First-principles data

Nb$_{x}$Zr$_{1-x}$B$_{2}$ (x = 0.25) (#191), random substitutional alloy / r²SCAN / volume: 10.0 Å³ per atom
orthorhombic CuSc$_{3}$S(001) surface (#63), terminated by half a layer of Sc, with S beneath / r²SCAN / work function: 3.69 eV
triclinic SnZnCu$_{2}$SeS$_{3}$ (#1), aluminum on the tin site / HSE / transition level above valence band (0/-1): 0.06 eV / transition level below conduction band (0/-1): 1.10 eV
tetragonal zinc diarsenide (#96), germanium on the arsenic site, site 8b, x/a = 0.17, y/b = 0.69, z/c = 0.45 / r2SCAN with HSE06 band edges (remark: further charges may be stable) / zero phonon line (electron capture at charge 0): 1.24 eV / relaxation energy (electron capture at charge 0): 0.13 eV / mean phonon energy (electron capture at charge 0): 24 meV / lower bound on the Huang Rhys factor (electron capture at charge 0): 5.3 / classical barrier to nonradiative capture (electron capture at charge 0): 2.41 eV / emission peak if radiative (electron capture at charge 0): 1.11 eV
triclinic Mo$_{10}$Ag$_{6}$O$_{33}$ (#2), carbon on the oxygen site, Wyckoff position 2i (0.19, 0.18, 0.52) / r2SCAN with HSE06 band edges / transition level above valence band (+2/+1): 1.63 eV / transition level below conduction band (+2/+1): 1.49 eV
InGa3As4 (P-43m), Mg on In's site, in the growth that favours it most / r2SCAN+rVV10 with HSE06 band edges / formation energy with Fermi level in mid gap: 0.43 eV
cubic In$_{4}$AsP$_{3}$ (#215), indium-site vacancy / r2SCAN+rVV10 with HSE06 band edges / unpaired electrons (charge +3): 0.00 / unpaired electrons (charge +1): 0.00 / unpaired electrons (charge -1): 0.00 / unpaired electrons (charge -2): 1 / unpaired electrons (charge -3): 0.00
monoclinic Na$_{6}$(PO$_{4}$)$_{2}$·H$_{2}$O(110) surface (#15), terminated by half a layer of O, with half a layer of O and H beneath / r²SCAN / filled surface states above valence top: 1.35 eV / empty surface states below conduction bottom: 0.38 eV / tensile surface stress averaged over directions: -0.1 N/m
rhombohedral PtZnSr$_{3}$O$_{6}$(01-12) surface (#167), O-terminated, with SrZn beneath, from the bulk band edges / HSE / ionization potential: 5.69 eV
monoclinic zirconium(IV) oxide, germanium on the zirconium site next to silicon on the zirconium site / r²SCAN / transition level above valence band (+1/0): 0.23 eV / transition level above valence band (0/-2): 3.00 eV
LaAgO2 (P63/mmc), (10-11) surface, ending in half a plane of La over O, from the bulk band edges / HSE / ionization potential: 4.63 eV
hexagonal Au$_{4}$PdSr(10-10) surface (#187), SrAu-terminated, with Pd beneath and, on the other side, Au-terminated, with 2 Au beneath / r²SCAN / mean surface energy: 0.98 J/m² / mean tensile surface stress averaged over directions: 1.5 N/m
monoclinic BiSbBr$_{6}$ (#5) / r2SCAN+rVV10 / nearest neighbours (Sb–Br): 2.82 Å / nearest neighbours (Bi–Br): 2.87 Å
orthorhombic BaCl$_{2}$·H$_{2}$O (#62), chlorine-site vacancy, growth environment most conducive to this defect, lattice site 4c (0.4, 0.25, 0.38) / r2SCAN with HSE06 band edges / formation energy with Fermi level at valence band top (charge +1): -2.12 eV / formation energy with Fermi level at valence band top (charge 0): 3.07 eV / formation energy with Fermi level at valence band top (charge -1): 9.01 eV
cubic calcium difluoride (#225), hydrogen at an interstitial site next to hydrogen at an interstitial site / HSE / binding energy (positive if they attract) (Fermi level at the host's own trapped hole's level): -0.45 eV / binding energy (positive if they attract) (Fermi level at mid-gap): 1.11 eV / binding energy (positive if they attract) (Fermi level at the conduction band's bottom): -0.15 eV / binding energy (positive if they attract) (between neutral defects): 4.44 eV
CrFe3Al2 (Cmmm), (021) surface, ending in half a plane of Al over Fe / r²SCAN / work function: 4.45 eV